First-principles data

HSEsol predicts that Ta2CrS6 in C2/m, #12 has a calculated E_g of 0.00 eV.
r2SCAN+rVV10 predicts that Ca3Cu7MgZn in R-3m, #166 has a calculated E_g of 0.00 eV.
r²SCAN predicts that the (100) surface of Au3Ag4 in C2/m (12.3 Å film) has a calculated E_g of 0.00 eV.
r²SCAN predicts that a (001)-oriented film of La2Ni3Si2 (thickness ≈ 12 Å, indices referred to the ordered cell, Cu substituted for the outermost Ni) has a calculated E_g of 0.00 eV.
HSE predicts that CaRhSiN in P4/nmm, #129 has a calculated E_g of 0.00 eV.
N12 predicts that the (11-20) LiSn3BiTe5 surface in R3m, #160 (film thickness 6.6 Å) has a calculated E_g of 0.51 eV.
HSE gives ScGe in Pnma a calculated E_g of 0.00 eV.
evGW0@r2SCAN predicts that Ga4Al3In3P4Sb6 in Cm has a calculated E_g of 0.80 eV.
BEEF-vdW predicts that the (1 1 0) MoRuAl surface in I4mm, #107 (film thickness 4.2 Å) has a calculated E_g of 0.00 eV.
r²SCAN gives Pd2Ni6N in Fm-3m, #225 a calculated E_g of 0.00 eV.
HSE predicts that Ag2ZnGeSe4 in Fmm2, #42 has a calculated E_g of 0.84 eV.
HSE predicts that the (1 1 0) ordered Sn0.4Ge0.2Si0.4 surface in C2/m, #12 (H-terminated 8.2 Å slab) has a calculated E_g of 1.97 eV.